Calculated properties

According to r2SCAN, monoclinic RbTaP$_{2}$O$_{8}$ (C2/m) (+1.5% axial strain along [001] at fixed cross-section) (remark: doubtful) has a m$_{h}$* (harmonic average over directions) of 3.674 mₑ.
According to HSE06, cubic SrPtF$_{6}$ (Fm-3m) (remark: doubtful) has a m$_{h}$* (harmonic average over directions) of 6.004 mₑ.
According to LDA, MgSbTe2Cl (C2/m) has a m$_{h}$* (harmonic average over directions) of 0.460 mₑ.
At the r2SCAN level, rhombohedral Al4C3 (R-3m) (+3.6% shear strain between [1-100] and [11-20]) shows a m$_{h}$* (harmonic average over directions) of 0.716 mₑ, an E$_{strain}$ of 5.337 meV per atom and a shear component of the stress tensor of 4.169 GPa.
According to r2SCAN, Tl2PdF3Br (Amm2) (+6.75% shear strain between [001] and [100]) (remark: doubtful) has a m$_{h}$* (harmonic average over directions) of 2.437 mₑ.
At the PBEsol level, CdZnTe2 (Pm) shows a m$_{h}$* (harmonic average over directions) of 0.207 mₑ.
According to HSE06, cubic CsVCl$_{6}$ (F-43m) (remark: doubtful) has a m$_{h}$* (harmonic average over directions) of 2.923 mₑ.
At the rVV10 level, CH3PbNO (Pnma, #62) shows a m$_{h}$* (harmonic average over directions) of 2.675 mₑ, a Hill shear modulus of 5.78 GPa, a VRH Young's modulus of 15.17 GPa and a Poisson's ratio (Voigt–Reuss–Hill average) of 0.312.